Calculated properties

SiH2I2/Si-terminated NbSi2(10-12) with an Br precoverage of 6.5 nm⁻², supercell area of 1.53 nm²; r²SCAN+rVV10//rev-vdW-DF2 (remark: the same calculation in rev-vdW-DF2 missed its lab check on clean surfaces; the surface itself rearranges; an adsorbate has partly split; an adsorbed state may be short-lived; it may split as it lands; it binds differently on the clean surface); change in E_ads with respect to the pristine surface (positive = less strongly bound) 1.11 eV
HCOO adsorbed on Mo(110) precovered with 1.7 (CH3)3CN per nm², 1.75 nm² cell; optB88-vdW//rev-vdW-DF2 (remark: the same calculation in rev-vdW-DF2 missed its lab check on clean surfaces; the clean surface's cell may differ in width); change in E_ads with respect to the pristine surface (positive = less strongly bound) -0.13 eV
CH3O on the Ru(0001) surface at a cod precoverage of 1.3 molecules nm⁻², 1.59 nm² cell, cod: 1,5-cyclooctadiene; optB88-vdW//rev-vdW-DF2 (remark: the same calculation in rev-vdW-DF2 missed its lab check on clean surfaces; the clean surface's cell may differ in width); change in E_ads with respect to the pristine surface (positive = less strongly bound) 0.10 eV
HCOO/Rh(211) with 1.7 acac nm⁻² preadsorbed, 1.78 nm² cell, acac: acetylacetonate; RPBE//rev-vdW-DF2 (remark: the same calculation in rev-vdW-DF2 missed its lab check on clean surfaces; the clean surface's cell may differ in width); change in E_ads with respect to the pristine surface (positive = less strongly bound) 0.08 eV
SiHI2 adsorbed on Si-terminated Mo3Si(110) precovered with 11.8 Si per nm², 1.35 nm² cell; r²SCAN+rVV10//rev-vdW-DF2 (remark: the same calculation in rev-vdW-DF2 missed its lab check on clean surfaces; an adsorbed state may be short-lived); change in E_ads with respect to the pristine surface (positive = less strongly bound) 0.68 eV